First-principles data

FI<sub>2</sub>Y [P6<sub>3</sub>/mmc, hexagonal] was studied in DFT (LDA), where its compression modulus equals 35 GPa.

Within DFT (LDA), ZnGa6SnN8 [P-42m] (on the lattice of ZnAl6SnN8) is found to have a computed energy gap of 1.40 eV.

O<sub>3</sub>SrTi [P2<sub>1</sub>/m, monoclinic] (+1.5% [001] uniaxial strain) was studied in hybrid DFT (HSE06), where its computed energy gap equals 5.74 eV. When unstrained O3SrTi (perovskite) is measured, the band gap is 3.2 eV (approximate value).

Within MACE-MPA-0 (machine-learned potential), AlInO<sub>3</sub> [P6<sub>3</sub>/mmc, hexagonal] is found to have an atomic volume of 12.3 Å^3/atom.